otherwise Cl-passivated Si(001)-(2 × 1) surface, reaction Si3H8(g) → Si2H5* + SiH3* (dissociative adsorption) at the two atoms of one dimer (bare Si and bare Si), 2.36 nm² cell by r2SCAN+rVV10 (remark: so low a frequency is only rough) → lower bound on the transition state's imaginary frequency 37 cm-1
O at the Σ3 (110) twist grain boundary in bcc Mo, one solute atom per 0.84 nm² by r2SCAN (remark: not checked against measurements) → free-surface segregation energy from an interstitial site in bulk Mo (negative if bound) (solute at its most stable site on either fracture surface) -4.10 eV
trigonal Pt2Al3 (P-3m1), exchange of a host Pt atom with a neighboring Pt vacancy, 2.98 Å jump with fractional vector 0.33, 0.67, -0.33 by r2SCAN + a wind-force scattering model (remark: this method missed its lab check; its sign is often wrong in transition metals) → electron-wind coefficient K, the wind's effective charge times the resistivity (negative if pushed along the electron flow) (current along the jump) -458 μΩ cm, electron-wind coefficient K, the wind's effective charge times the resistivity (negative if pushed along the electron flow) (current along c) -596 μΩ cm, electron-wind coefficient K, the wind's effective charge times the resistivity (negative if pushed along the electron flow) (current across c) -389 μΩ cm
SrTiO3 in its perovskite form, (111) film at +2% biaxial strain, space group Cc by r2SCAN+rVV10 (remark: not checked against measurements; functionals give different space groups) → share of O in the valence band edge 0.98, share of Ti in the conduction band edge 0.89, share of O in the conduction band edge 0.07